Computed values

wurtzite-type GaN with boron substituted on 16.7% of the cation sites, stress-free, one quasi-random Ga40B8N48 cell / r2SCAN+rVV10 (remark: this method missed its lab check) / optical dielectric constant normal to the c-axis: 5.35 / extraordinary component of the high-frequency dielectric tensor, E ∥ c: 5.60
low-density amorphous InGaZnO4 (4.75 g/cm³), Ga atom (bonded to 4 O; 2.65 Å from the defect) at interstitial H (charge +1; as a hydroxyl; nearest metals Zn at 2.4 Å, Zn at 2.4 Å, Ga at 2.7 Å, In at 2.9 Å and Zn at 3.4 Å) / HSE06 on r2SCAN geometries (remark: such values missed their lab check; a learned potential made the glass) / C_Q(⁷¹Ga): 21.8 MHz
three-Ga-backed N dangling-bond trap near Si3N4 on polar-face Al0.25Ga0.75N, 1.0 Å into the Al0.25Ga0.75N from interface 2, the N face, (000-1), of Al0.25Ga0.75N against Si3N4 / TASK (remark: one site in one model; the same calculation in HSE06 failed its lab check on Si and SiC) / Fermi level position above the Al0.25Ga0.75N VBM where the stable charge state changes between 0 and -1: 1.12 eV
antiparallel bilayer of PtSe2 with its upper layer shifted 5/12 of the cell's long diagonal from AbC CbA stacking, at +4% biaxial strain, sites lettered from the bottom, anions in capitals, AbC AcB is at 1/3 / r2SCAN+rVV10 (remark: not checked against measurements) / E_tot − E_tot(AbC AcB stacking): 17.82 meV per unit cell / distance from the top atomic plane of the lower layer to the bottom atomic plane of the upper layer: 2.908 Å / potential step (top vacuum minus bottom vacuum): 55.3 mV
c-indium(III) oxide, defect pair of nitrogen on the oxygen site and the hydrogen interstitial, charge +1, spin 1/2, about C1 symmetry, nucleus: In with 5 O at 2.14 to 2.32 Å and 1 N at 2.15 Å, 2.15 Å from the atom with the most spin / HSE06 (remark: this charge is never the stable one; the isotropic part lacks core polarization) / ¹¹⁵In hyperfine A-tensor eigenvalue with the smallest absolute value: -194 MHz / ¹¹⁵In A-tensor principal component (middle in magnitude): -197 MHz / ¹¹⁵In hyperfine A-tensor eigenvalue with the largest absolute value: -205 MHz
gas-phase electron-impact dissociative ionization Co(CO)3(NO) + e⁻ → NO⁺ + Co(CO)3 + 2e⁻ / r2SCAN-D4//ωB97X-D3(BJ) (remark: not checked against measurements) / E_th (thermochemical, 0 K): 12.21 eV
bare α-Al2O3(0001), ordered monolayer of the thiol C8H18S (R-SH → RS* + H*, R = octyl, H* on a surface anion), 3.41 molecules per nm², 2 per cell / rev-vdW-DF2 (remark: this kind of calculation missed its lab check) / molecular layer thickness, taken as the vertical distance from the uncoated surface's top atom to the layer's top atom, H not counted: 8.6 Å
one F atom replacing one O atom in amorphous In-Ga-Zn oxide (In:Ga:Zn atomic ratio 2:1:2), at an O site originally bonded to Ga at 1.78 Å, Ga at 1.91 Å, In at 2.15 Å, Fermi level at the conduction band minimum, against ½F2 and ½O2 / DD-PBE0 (remark: a learned potential made the glass; not checked against measurements; one site in one model) / E^f (q = +1): -0.80 eV / E^f (q = -1): 0.88 eV
clean TiN(100) surface, ordered monolayer of the thiol C18H38S (R-SH → RS* + ½ H2, R = octadecyl), 4.48 molecules per nm², 2 per cell / optB88-vdW on rev-vdW-DF2 geometries (remark: this kind of calculation missed its lab check; such changes were mostly too negative; noisy by about 0.05 eV) / Φ_coated − Φ_uncoated: 0.92 eV
interstitial C near the interfaces of SiO2 on 4H-SiC(0001) and (000-1), 0.6 Å into the amorphous SiO2 from interface 2, the C face, (000-1), of 4H-SiC against SiO2, bonded to 1 C + 2 O at charge +2, bonded to 1 C + 1 H + 1 O + 1 Si at charge -2 / HSE06 (remark: one site in one model; a metastable level; includes a wider rearrangement of the stack; this method missed its lab check; includes rebonding) / ε_vert(+2 → +1) − E_VBM of 4H-SiC: 2.94 eV / relaxation energy after the vertical transition from charge +2 to +1: 1.98 eV / mass-weighted displacement ΔQ between charge states +2 and +1: 10.4 amu^½ Å
adsorbate-free β-Si3N4(0001), reaction AlMe2(OiPr) → AlMe(OiPr)* + Me* (dissociative adsorption), 1.50 nm² cell / rev-vdW-DF2//r2SCAN+rVV10 (remark: not checked against measurements) / reactant adsorption energy (negative if bound): -4.87 eV / E(product) − E(separated reactants): -6.13 eV / reaction energy for the lowest-energy site found, from separated reactants to product: -6.24 eV
Al3Zr [I4/mmm], randomly placed Al atoms on Zr sites, D023 structure, 12.0 per 100 lattice sites, or 48% of the Zr sites, atoms at rest, averaged over directions / LDA + Kubo-Greenwood on PBEsol geometries (remark: not checked against measurements) / residual (zero-temperature) resistivity: 76.4 micro-ohm cm / ρ_res/c (c = defect concentration): 6.4 μΩ cm per % of sites
aqueous Si–O cleavage intermediate of Si(OH)F2-OSiH3 (cluster model for SiO2) with F⁻ as the attacking species, 1 further explicit water, etchant at 1 mol/L, associative path; at this point: adduct / B3LYP-D4/C-PCM / interatomic distance r(Si-O) for the bond to the departing group: 1.674 Å
gaseous Cu(dmap), name: (1-dimethylamino-2-propoxo)copper / ωB97M-V//ωB97X-D3(BJ) (remark: not checked against measurements; the double hybrid and the other functionals disagree) / vertical ionisation energy (VIE): 7.30 eV
gaseous CoMe⁻, quartet, anion of: methylcobalt / ωB97X-D3(BJ) (remark: a ground state's spin is unsure) / d(Co–C): 2.023 Å
the reaction CH3NH2* → CH3* + NH2* on Hf/N-terminated HfN(100) / RPBE//rev-vdW-DF2 (remark: the program warned about an electronic state) / transition-state energy relative to the adsorbed reactant: 1.50 eV / E_TS − E(gas-phase reactant): 0.95 eV
atomic H adsorbed on α-cristobalite SiO2(101) with 4.9 OCH3 per nm², coverage 0.61 per nm² / r2SCAN+rVV10 (remark: at best metastable, as a reacted form is lower in r2SCAN+rVV10) / minimum nonbonded H(ads)···H(surf) distance: 2.32 Å
CH3CCHCCH3(a) → CH3CCHCCH2(a) + H(a) on CoSi(100)-Co/Si / harmonic transition-state theory on r2SCAN+rVV10//rev-vdW-DF2 (remark: the same calculation in rev-vdW-DF2 missed its lab check on barriers; the slab's lower magnetic state isn't used) / log10(k_f/s⁻¹) at 200 °C: 10.5 / log10(k_f/s⁻¹) at 300 °C: 11.1 / log10(k_f/s⁻¹) at 400 °C: 11.5 / log10 of the site-normalized backward rate constant in s⁻¹ at unit coverages, 300 °C: 7.3
a shorted capacitor of polar (Pca21) HfO2 (001) between RuAl(110) electrodes, 8 cation planes thick, CsCl-type RuAl strained to fit the film, abrupt single-domain model, polarization counted from cubic fluorite, at the interface that the polarization points toward / r2SCAN+rVV10 (remark: not checked against measurements) / vertical distance between the outermost film cations and the electrode's surface plane: 2.43 Å / buckling of the interfacial electrode plane: 0.46 Å / σ_Bader (electrode half next to the interface): -0.31 e/nm² / mean Bader charge q_Bader of the film's outermost O: -1.32 e / signed distance from the film's outermost cation plane to its outermost oxygen atom (outward positive): 0.68 Å
the transition state of the gas-phase abstraction CuI + SiH3 → Cu + SiH3I, doublet path / ωB97X-D3(BJ) / abs(ν_imag): 216 1/cm / d(Cu–Si) of the additional bond between the reactants: 2.44 Å / MBO(Cu–Si) for the additional bond between reactants 1 and 2: 0.59 / Hirshfeld partial charge summed over the first reactant's atoms: 0.04 e / sum of atomic spin populations over the first reactant: 0.77
Sn at the coincidence interface of Cu(111) with O-terminated α-quartz SiO2(0001), one solute atom per 0.66 nm², matched at 4:1 surface cells, rotated by 0°, SiO2 strained by 2.8% and 2.8% / r²SCAN (remark: not checked against measurements; an idealized interface, with no sites tried inside the SiO2) / lowest segregation energy, referenced to a substitutional site in bulk Cu (negative values favour segregation): -0.54 eV
GaP [P63mc], I3 (T2) stacking fault on (0001) / HSE06 on r2SCAN geometries / change in electron potential energy across the fault in the direction of the cation face: -0.001 eV
free-standing 2H-WS2 monolayer with Nb at the S site / r2SCAN+rVV10 / most stable charge state for E_F at midgap: 0.00 e
gas-phase abstraction reaction of Al(C2H5)3 with OH to give Al(C2H4)(C2H5)2 and H2O / ωB97M-V//ωB97X-D3(BJ) / Eckart transmission coefficient for the highest-energy transition state at 100 °C: 1 / Eckart transmission coefficient for the highest-energy transition state at 200 °C: 1 / Eckart transmission coefficient for the highest-energy transition state at 300 °C: 1 / Eckart transmission coefficient for the highest-energy transition state at 400 °C: 1